compound & symmetry & theory & result & experimental value \\
\hline
Na3Ce2HfS6 & C2/m & DFT-r2SCAN & energy of formation -1.9 eV/atom & - \\
Ti$_5$TaOs$_4$ & P4/mmm & DFT-r2SCAN & states at Fermi level with spin-orbit coupling 0.41 per eV per atom; cohesive energy with spin-orbit coupling 6.83 eV/atom & - \\
YCuIn & P6$_3$/mmc & DFT-r2SCAN & colour CIELAB (L*) 74; colour CIELAB (a*) 5; colour CIELAB (b*) 21; colour CIELAB (C*) 21 & - \\
Lu$_5$In$_3$O & I4/mcm & DFT-r2SCAN & interband ε2 (3 eV) 7.6; interband ε2 (5 eV) 7.0 & - \\
TaNbIr$_2$ & P4/mmm & DFT-r2SCAN & plasma frequency 7.19 eV; rms Fermi velocity 6.60 ×10⁵ m/s; resistivity times mean free path 6.63 ×10⁻¹⁶ Ω m²; lowest plasma frequency 6.34 eV; highest plasma frequency 7.57 eV; resistivity times mean free path along best axis 5.92 ×10⁻¹⁶ Ω m² & - \\
Cs2Li2BaBr6 & C2/m & r2SCAN+rVV10 & mean Bader basin volume (Cs) 41.9 Å³; mean Bader basin volume (Li) 4.2 Å³; mean Bader basin volume (Ba) 28.2 Å³; mean Bader basin volume (Br) 48.5 Å³ & - \\
monoclinic rubidium dihydrogen phosphate & P2$_1$/m & DFT-r2SCAN & electrons per atom (filled shells, O 2p) 5.1; band centre from the valence band top (filled shells, O 2p) -2.73 eV & - \\
La$_2$Pd$_9$Sb$_3$ & Cmcm & DFT-r2SCAN & plasma frequency 2.88 eV; rms Fermi velocity 3.69 ×10⁵ m/s; resistivity times mean free path 23.0 ×10⁻¹⁶ Ω m²; lowest plasma frequency 2.67 eV; highest plasma frequency 3.10 eV; resistivity times mean free path along best axis 20.9 ×10⁻¹⁶ Ω m² & - \\
Y$_3$Co$_6$Sn$_5$ & Immm & DFT-r2SCAN & largest spin moment within a sphere 1.90 μB; best other order less best altermagnet -104 meV per magnetic atom & - \\
Ba5Pt2Zn5 & C2/m & DFT-r2SCAN & elastic constant (C44) 13.4 GPa; elastic constant (C55) 10.2 GPa; elastic constant (C66) 13.6 GPa; elastic constant (C15) 3.1 GPa; elastic constant (C25) 1.1 GPa; elastic constant (C35) 1.9 GPa & - \\
Ba$_4$Sb$_2$O & P2$_1$/m & r2SCAN+rVV10 & mean electron mass 0.55 m_e & - \\
Mg$_2$Ag$_2$Al & C2/c & DFT-r2SCAN & elastic constant (C46) -0.6 GPa & - \\
NbFePt$_6$ & P4/mmm & DFT-r2SCAN & mean Bader basin volume (Nb) 11.4 Å³; mean Bader basin volume (Fe) 10.0 Å³; mean Bader basin volume (Pt) 16.7 Å³ & - \\
MgGa$_{12}$Al$_6$ & R$\bar{3}$m & DFT-r2SCAN & interband ε2 (0.5 eV) 312; interband ε2 (0.75 eV) 152; interband ε2 (1 eV) 94; interband ε2 (1.25 eV) 61; interband ε2 (1.5 eV) 42; interband ε2 (2 eV) 25 & - \\
InV$_2$O$_5$ & Cmcm & r2SCAN+U & log moment slope with log volume 0.34; hydrostatic bulk modulus 173 GPa & - \\
Mg$_5$Ag & R32 & DFT-r2SCAN & mean Bader charge (Mg) 1.17 e; mean Bader charge (Ag) -3.04 e & - \\
SrNi$_4$B & P6/mmm & DFT-r2SCAN & interband ε2 (0.5 eV) 67; interband ε2 (0.75 eV) 43; interband ε2 (1 eV) 41; interband ε2 (1.25 eV) 28; interband ε2 (1.5 eV) 24; interband ε2 (2 eV) 19 & - \\
AuCu3-type YSn$_3$ & Pm$\bar{3}$m & DFT-r2SCAN & calculated band gap with spin-orbit coupling 0.00 eV & - \\
Zn$_2$InGa$_2$ & I4/mmm & DFT-r2SCAN & plasma frequency 8.56 eV; rms Fermi velocity 13.9 ×10⁵ m/s; resistivity times mean free path 9.68 ×10⁻¹⁶ Ω m²; lowest plasma frequency 6.06 eV; highest plasma frequency 9.56 eV; resistivity times mean free path along best axis 7.91 ×10⁻¹⁶ Ω m² & - \\
TaRh$_2$Pt$_6$ & P4$_2$/mnm & DFT-r2SCAN & states at the Fermi level per eV per atom of its element (Ta 5d) 0.19; states at the Fermi level per eV per atom of its element (Rh 4d) 1.37; states at the Fermi level per eV per atom of its element (Pt 5d) 0.83 & - \\
Hf$_2$Zn$_3$Al & Pmm2 & DFT-r2SCAN & mean Bader charge (Hf) 1.26 e; mean Bader charge (Zn) -0.93 e; mean Bader charge (Al) 0.28 e & - \\
Ag$_2$Cr$_2$SnS$_6$ & C2/m & r2SCAN shifted to the HSE06 gap & calculated onset above band gap 0.28 eV; onset of direct absorption at 10 per μm 2.90 eV; direct absorption at 589 nm 0.00 per μm; efficiency of an ideal solar cell 0.5 μm thick by direct absorption 7.6 % & - \\
Sn$_2$SiS$_4$ & Cm & DFT-HSE06 & calculated band gap 1.4 eV & Sn2SiS4 (monoclinic, P21/c): band gap 2.0 eV \\
Y$_2$RuZn$_{16}$ & R3m & DFT-r2SCAN & states at the Fermi level 0.36 per eV per atom & - \\
Cs$_3$Ta$_2$Ni$_3$S$_8$ & C2 & r2SCAN+rVV10 & volume 26 Å³/atom & - \\
Ce$_2$Os$_2$Si$_2$C & C2/m & DFT-HSE06 & calculated band gap 0.0 eV & - \\
Ir$_2$ZnSn$_2$ & P$\bar{3}$m1 & DFT-r2SCAN & bulk modulus 159 GPa & - \\
Mg$_8$Ir$_4$B & Fd$\bar{3}$m & DFT-r2SCAN & interband ε2 (3 eV) 11; interband ε2 (5 eV) 4.7 & - \\
C2H3CuN4 & P21/c & r2SCAN with spin–orbit coupling & valence spin splitting 0.00 meV; valence spin splitting coefficient α 0.00 eV Å; conduction spin splitting 0.00 meV; conduction spin splitting coefficient α 0.00 eV Å & - \\
Nb$_4$ZnC$_3$ & P6$_3$/mmc & DFT-r2SCAN & wavelength (dip in reflectance) 670 nm; reflectance (dip in reflectance) 54 % & - \\
ScFe$_4$Zn$_8$ & I4/mmm & DFT-r2SCAN & field gradient Vzz (Sc) 3.13 ×10²¹ V/m²; field gradient's asymmetry (Sc) 0.00; quadrupole coupling size (Sc) 16.7 MHz; highest NQR line (Sc) 3.57 MHz; field gradient Vzz (Fe) -8.70 ×10²¹ V/m²; field gradient's asymmetry (Fe) 0.35 & - \\
CaIn$_2$HfO$_6$ & R3 & r2SCAN shifted to the HSE06 gap & refractive index at long wavelengths 1.96; electronic permittivity 3.84; refractive index at 589 nm 2.00; birefringence at long wavelengths 0.042; birefringence at 589 nm 0.044; Abbe number 34 & - \\